Simulation summary

Q: What does GGA-PBEsol give for ordered Ba0.5Sr0.5PbS2 [P2/m] (on the lattice of BaSrPb2Se4)?
A: The shear modulus (Hill average) is 23.95 GPa, the Young's modulus (Hill average) is 57.98 GPa, the Poisson's ratio (Hill average) is 0.211, the longitudinal speed of sound in a polycrystal is 3.540 km/s and the transverse speed of sound in a polycrystal is 2.143 km/s.

Task: estimate the HSE result for CoFe5GeMn [P2/m] (P2/m order with 29% unlike pairs) (remark: doubtful: it includes the strain energy of another functional's geometry).
Answer: energy relative to the Pm order 52.06 meV/atom

Q: What does r2SCAN+SOC give for CdLi2STe [P3m1] (+4.5% biaxial strain in the (0001) plane, other dimensions held)?
A: The hole mass (harmonic mean over directions) is 0.325 m_e.

Task: estimate the GGA-PBEsol result for tetragonal InTe2Tl [I4/mcm] (-2% biaxial strain in the (100) plane).
Answer: energy relative to the unstrained cell 4.664 meV/atom and mean in-plane stress, positive in tension -1.196 GPa

Task: estimate the r2SCAN+rVV10 result for GaMg5Mn2 [Pbam].
Answer: density of states within about 0.4 eV of the Fermi level 0.471 states/eV per atom, spin polarisation near the Fermi level -29.85 % and largest spin moment on one atom 4.148 μB

Q: What does GGA-PBEsol give for NaTaF6 [Fm-3m] (+2% biaxial strain in the (111) plane)?
A: The energy relative to the unstrained cell is 0.866 meV/atom and the mean in-plane stress, positive in tension is 0.399 GPa.

Q: What does r²SCAN give for Ge2NiPd2W [P-4m2] (at 3 GPa)?
A: The change in volume is -1.606 %.

Q: What does HSEsol give for AsNb [I4_1md] (-0.75% uniaxial strain along [110])?
A: The energy relative to the unstrained cell is 1.118 meV/atom and the uniaxial stress, positive in tension is -2.910 GPa.

Task: estimate the MACE-MPA-0 (machine-learned potential) result for Pd2AsTe [P-6m2].
Answer: bulk modulus 113 GPa

Task: estimate the MACE-MPA-0 (machine-learned potential) result for AuPtSe2 [P2/m] (remark: without LO-TO splitting).
Answer: highest zone-center phonon frequency 234 cm-1

Q: What does rev-vdW-DF2 give for C3BrN [P21/m]?
A: The hole mass (harmonic mean over directions) is 1.420 m_e.

Q: What does r²SCAN give for ordered Sc0.25Ga0.5Al0.25N [Pm] (at 4 GPa)?
A: The volume is 11.7 Å³/atom.

Q: What does MACE-MPA-0 (machine-learned potential) give for B6Co21Ga2 [Fm-3m] (at 4 GPa)?
A: The volume is 9.7 Å³/atom.

Task: estimate the GGA-PBEsol result for Ag4In3Sb [Cmmm].
Answer: volume 22.1 Å³/atom

Q: What does PET-OMat-S (machine-learned potential) give for AsTa [I4_1md] (-2% uniaxial strain along [100])?
A: The energy relative to the unstrained cell is 3.900 meV/atom and the uniaxial stress, positive in tension is -3.615 GPa.

Q: What does r²SCAN give for MnO4Ti [P2_1/c] (+2% biaxial strain in the (001) plane, other dimensions held)?
A: The net magnetic moment is 0.00 μB/atom.